Simulation summary

* clean (0001) face of Al<sub>2</sub>O<sub>3</sub> in the alpha phase, surface Al atom (bonded to 3 O, and to N of the adsorbate; 0.4 Å above the adsorbate-free surface's top heavy atom) beside intact adsorbed SiH3(NiPr2), coverage 0.73 per nm²: r²SCAN on r²SCAN+rVV10 geometries (remark: at best metastable, as a reacted form is lower) Bader charge on Al in the ground state 2.46 e, final-state Bader charge of Al, including the core-hole charge 2.91 e
* bare NiAl(110), surface Al atom (bonded to 6 Ni and 3 Al, and to C of the adsorbate; 0.1 Å below the adsorbate-free surface's top heavy atom) beside reacted hexafluorobutadiene (split into 2 × F (on Al) and C4F4 (on Al and Ni)), coverage 1.08 per nm²: r²SCAN on r²SCAN+rVV10 geometries (remark: other products may be lower) Bader charge on Al in the ground state 1.77 e, final-state Bader charge of Al, including the core-hole charge 0.30 e
* wurtzite AlN, Al<sub>i</sub>, charge +3: r2SCAN meta-GGA Bader charge of one Al atom 0.0 Å from the defect center 2.39 e, Bader charge of one N atom 1.8 Å from the defect center -2.38 e, mean Bader charge on 2 N atoms at 2.0 Å from the defect centre -2.44 e, mean Bader charge on 2 N atoms at 2.1 Å from the defect centre -2.43 e, mean Bader charge on 3 Al atoms at 2.4 Å from the defect centre 2.39 e, mean Bader charge on 2 Al atoms at 2.5 Å from the defect centre 2.39 e
* (101) face of alpha-cristobalite SiO<sub>2</sub> carrying 4.9 hydroxyls per square nanometre as single silanols, Al atom (bonded to 3 H and N, and to O of the surface) of intact adsorbed AlH3(NEtMe2), coverage 0.61 per nm²: r²SCAN on r²SCAN+rVV10 geometries Bader charge on Al in the ground state 2.26 e, final-state Bader charge of Al, including the core-hole charge 2.26 e, core-hole-induced increase in the adsorbate's Bader electron count (overestimates CT) 0.15
* bare RuAl(110), surface Al atom (bonded to 6 Ru and 4 Al, and to Ta of the adsorbate; level with the adsorbate-free surface's top heavy atom; one of 2 alike) beside reacted TaCl5 (split into Cl4Ta (on Al and Ru) and Cl (on Al and Ru)), coverage 1.00 per nm²: r²SCAN on r²SCAN+rVV10 geometries (remark: other products may be lower) Bader charge on Al in the ground state 1.82 e, final-state Bader charge of Al, including the core-hole charge 0.36 e